Calculated properties

Compound, Symmetry, Case, Functional, Remark, Result
elementary step H₂* → 2 H* on the Al/Co-terminated (110) surface of CoAl bearing 3.3 preadsorbed N(CH₃)₂ per nm², -, supercell area of 0.91 nm², harmonic transition-state theory on optB88-vdW//rev-vdW-DF2, the same calculation in rev-vdW-DF2 missed its lab check on clean surfaces' barriers; the saddle is mainly another motion than the bond's breaking, "log10 of the forward rate coefficient in s⁻¹ at 200 °C 10.5; log10 of the forward rate coefficient in s⁻¹ at 300 °C 10.7; log10 of the forward rate coefficient in s⁻¹ at 400 °C 10.9; log10 of the reverse reaction rate per site in s⁻¹ at unit coverages and 300 °C 1.7; log10(sr) at 300 °C, with sr the reactive sticking coefficient without blocking by the layer -1.2"
GaF3(01-12) at its fivefold site, -, "ligand transfer F* + Hhfac → hfac* + HF, which hands hfac to a top Ga atom (originally bonded to 5 F), 2.01 nm² cell", RPBE//r2SCAN+rVV10, r2SCAN+rVV10 missed its lab check on barriers; a lower path may exist, "activation energy from the adsorbed state 1.80 eV; energy of the transition state relative to the isolated reactants 1.74 eV; activation energy of the reverse reaction, measured from the adsorbed products 1.08 eV"
amorphous-phase GeO₂, -, "reaction Ge-O + HBr → Ge-Br + H-O of one molecule with one Ge-O bond, in the activated complex for reaction at Ge in 4-fold O coordination, cleaving a typical 1.76 Å bond to O that links 2 Ge at an angle of 116°", r2SCAN+rVV10, a learned potential made the glass; the highest of 2 saddles; the attacked bond doesn't fully break, Bader charge on Ge at the site of attack 2.42 e; q_Bader(leaving O) -1.28 e; net atomic charge of the molecule's Br from Bader analysis -0.62 e; net atomic charge of the transferred H from Bader analysis 0.66 e
the reaction CHNH2* → CHNH* + H* on Si-terminated Mo5Si3(110), -, -, rev-vdW-DF2, -, "N-H bond length in the transition state (breaking bond) 1.55 Å; rigid-slab imaginary frequency at the first-order saddle point, given as a positive number 1073 cm⁻¹; net adsorbate charge at the transition state from Bader analysis -0.86 e; zero-point energy contribution to the forward activation barrier -0.24 eV"
amorphous solid Ru₅₀Nb₅₀, -, prepared by the melt-quenching technique, DFT (PBEsol), a learned potential made the glass, shortest Nb–Nb distance 2.58 Å; minimum Nb–Ru interatomic distance 2.38 Å; shortest Ru–Ru distance 2.43 Å
"initially bare amorphous Al2O3, after replacing 14.4 O per nm² by S", -, 1.11 nm² cell, HSE06//r2SCAN+rVV10, "a rebuilt layer, which a real surface needn't reach; one patch of a glass that a learned potential made; the slab may be too thin", E_VBM − E_vac for the upper half of the slab -7.22 eV; LUMO energy of the top half of the slab with respect to the vacuum level -3.66 eV
the aqueous equilibrium [GaI(H2O)5]²⁺ + I⁻ ⇌ [GaI2(H2O)4]⁺ + H2O, -, -, PBE0-D3(BJ)/SMD//B3LYP-D4 with no outer waters, the same calculation in ωB97M-V/SMD missed its lab check; the method's mean absolute error on like measurements is 10.0 log units, binding constant expressed as log10 K at 25 °C 3.1
hexagonal La₂O₃, -, "Y-Zr pair (Y_La–Zr_La), charge +1, on the O site with 4 La at 2.37 to 2.45 Å, atom: Zr with 6 O at 2.11 to 2.21 Å, part of the defect", PBEsol ΔSCF on r2SCAN geometries, "such values missed their lab check, which had only other elements", Zr 3d binding energy minus that of zirconium substituting for lanthanum in charge state +1 -0.07 eV
interstitial F in amorphous Ga-Zn-O with an Ga/Zn atomic ratio of 1/2, -, "site where it relaxes to a fluoride ion in the -1 charge state, d(F–Zn) = 2.06, 2.12, 2.12 Å, EF = EC, μ_F = ½E(F₂)", HSE06 (relaxed in HSE06), a learned potential made the glass; not checked against measurements; one site in one model, defect formation energy E^f[X^q] for q = -1 -3.69 eV
OH-terminated amorphous InGaZnO₄ (6.9 OH nm⁻²), -, "reaction O-SiH(NMe2)2* + H2O → O-SiH(NMe2)(OH)* + HNMe2 (co-reactant's ligand exchange; following O-H* + SiH(NMe2)3 → O-SiH(NMe2)2* + HNMe2; the grafted Si is bonded to one O of the surface), cell area 1.16 nm²", r2SCAN+rVV10, one patch of a glass that a learned potential made, theoretical thin-slab band gap including surface states before the reaction 1.84 eV; theoretical thin-slab band gap with surface states for the product surface after any gaseous product has desorbed 1.79 eV
ZrSiO₄, "I4₁/amd, No. 141", Sb atom occupying a Si lattice site (Sb_Si), r2SCAN with HSE06 band edges, a further charge may be stable; this method missed its lab check, highest thermodynamically stable charge state 1 e; lowest thermodynamically stable charge state -1 e
amorphous In-Ga-O with In:Ga = 1:1, -, "O atom (bonded to 2 In and 2 Ga; 2.11 Å from the defect) at an O vacancy (charge +2; the missing O was bonded to 3 In and 1 Ga; nearest metals In at 2.0 Å, In at 2.1 Å, Ga at 2.3 Å, In at 2.5 Å and Ga at 3.3 Å)", DFT (r2SCAN), "not checked against measurements; a learned potential made the glass; without the cell's charged background, about 0.2 eV higher per unit of positive charge; with the core hole its sign may differ", "O 1s binding energy shift in the initial-state approximation, relative to the O mean in the pristine film 0.64 eV; initial-state O 1s core-level binding energy shift relative to the same atom in the defect-free structure 0.69 eV"
OH-terminated α-cristobalite SiO₂(101) bearing 4.9 single Si–OH groups per square nanometer, -, "O atom (in C4H12NO3Si; bonded to H and O; accepting an H bond from O, donating an H bond to O) of the adsorbed product of the step O-SiH2(NHtBu)* + O3 → O-SiH(NHtBu)(OOOH)* (earlier: SiH2(NHtBu)2 binds at O-H and loses NHtBu as tBuNH2), surface coverage 0.61 nm⁻²", HSE06 ΔSCF on r2SCAN+rVV10 geometries, "not checked against measurements; the product may have lower forms; less sure, as electrons probably drifted into a level that the hole pulls down", O 1s core-level shift with respect to O bound to another O in gaseous O₃ -2.17 eV
amorphous In-Ga-O with In:Ga = 1:5, -, "Ga atom (bonded to 6 O at 1.92 to 2.27 Å), pristine, quenched model 7", HSE06 on r2SCAN geometries, such values missed their lab check; a learned potential made the glass, nuclear quadrupole coupling constant C_Q of ⁷¹Ga 18.7 MHz
reaction AlCpCl* → Al(Cp)* + Cl* on Al-terminated NiAl(100), -, -, harmonic transition-state theory on RPBE//rev-vdW-DF2, "an adsorbate's ring lies on the surface, and has nearly left its metal", log10 of the forward rate coefficient in s⁻¹ at 200 °C 8.6; log10 of the forward rate coefficient in s⁻¹ at 300 °C 9.3; log10 of the forward rate coefficient in s⁻¹ at 400 °C 9.9; log10 of the reverse reaction rate per site in s⁻¹ at unit coverages and 300 °C 7.6
gaseous SnMe(NMe2), -, name: (dimethylamido)(methyl)tin, binary-encounter-Bethe (BEB) theory on Hartree-Fock orbitals with an ωB97M-V threshold, this method missed its lab check, maximum total electron-impact ionization cross section 15.2 Å²
GaN, -, "Ca-F pair (Ca_Ga–Fᵢ), charge -2, Cs symmetry, local vibrational mode: the 8th highest of 8 found about its light atoms, in a phonon gap", DFT (r2SCAN), "its lab check passed, but had no case like this; further local modes may be missing", harmonic wavenumber 375 cm⁻¹
polar o-ZrO₂ with 6.25% of the cations replaced by Er and 1.56% of the O sites left vacant as compensation, -, "(001) film, +2% biaxial strain, Zr₃₀Er₂O₆₃ SQS cell, homogeneous polarization switching with polar and spacer layers interchanged", HSE06 on r2SCAN+rVV10 geometries, 4f levels left out, theoretical energy gap (at the transition state) 5.0 eV
formation of IrF₅* and F* from IrF₆* on the Al/Ir-terminated IrAl(110) slab at an initial coverage of 15.6 Ir* per nm², -, supercell area of 1.02 nm², harmonic transition-state theory on optB88-vdW//rev-vdW-DF2, "the same calculation in rev-vdW-DF2 missed its lab check on clean surfaces' barriers; DFT didn't follow the whole path; may be too fast, as any rise to the separated fragments isn't counted", log10 of the forward rate coefficient in s⁻¹ at 200 °C 6.1; log10 of the forward rate coefficient in s⁻¹ at 300 °C 7.2; log10 of the forward rate coefficient in s⁻¹ at 400 °C 8.0; log10 of the reactive sticking probability at 300 °C 0.0
"HfSSe on SnS₂ with the Se plane at the interface (Se-Hf-S upward), midway between AbC AbC and AbC BcA stacking", -, "stacking listed bottom to top, anions in uppercase, layers strained to a common in-plane lattice constant", HSE06-D3(BJ) on r2SCAN+rVV10 geometries, "not checked against measurements; sensitive to the layer spacing, which this method didn't relax", stacking energy relative to AbC AbC 33.32 meV per unit cell
Ta, "Im3̄m, No. 229", "isolated [110] nanowire with a diameter of 1.54 nm, made, 48-atom repeat unit", PBEsol on rescaled r2SCAN geometries, not checked against measurements, excess energy with respect to bulk at 0 K 0.849 eV per atom; excess energy normalized by the nominal surface area at 0 K 2.93 J m⁻²
amorphous In-Ga-O with In:Ga = 1:2, -, "H atom (neighbours Ga at 1.56 Å (which has 4 O); nearest O at 2.62 and 2.63 Å; H at 2.29 Å) at an O vacancy holding two H (charge 0; as two H on metals; the missing O was bonded to 3 Ga; nearest metals Ga at 1.9 Å, Ga at 2.3 Å, Ga at 2.4 Å, Ga at 2.9 Å and Ga at 3.0 Å)", HSE06 on r2SCAN geometries, "such values missed their lab check, which had only other elements; a learned potential made the glass", ²H NMR quadrupolar coupling parameter C_Q 0.078 MHz; asymmetry parameter η of the electric field gradient tensor 0.09
monoclinic HfO2, P21/c, "Ti on Hf's site next to Y on Hf's site, charge 0, spin 1/2, about C1 symmetry, nucleus: Hf with 7 O at 2.00 to 2.30 Å, 2.17 Å from the atom with the most spin", r2SCAN on HSE06 geometries, "a lower, rearranged state exists; the isotropic part lacks core polarization", isotropic hyperfine coupling constant of ¹⁷⁷Hf -17.5 MHz; axial part (A∥ − A_iso)/2 of the ¹⁷⁷Hf hyperfine tensor 0.83 MHz
ordered Hf₀.₅Zr₀.₅O₂, "Pc, No. 7", "N-Si pair (N_O–Si_Hf), polar orthorhombic phase, Hf and Zr in alternate (001) planes, charge 0, spin 1/2, on the O site with 2 Hf and 1 Zr at a mean 2.11 Å, about C1 symmetry, nucleus: O with 1 Si at 1.98 Å, 2 Zr at 2.15 to 2.31 Å and 1 Hf at 2.18 Å, 2.64 Å from the atom with the most spin", hybrid DFT (HSE06), this charge is never the stable one, ¹⁷O HFC principal value Aii (lowest in magnitude) -4.70 MHz; ¹⁷O principal hyperfine coupling constant (middle by magnitude) -4.96 MHz; largest-magnitude principal value of the ¹⁷O hyperfine tensor -17.0 MHz; core correction A1c to the ¹⁷O Fermi-contact hyperfine coupling 2.92 MHz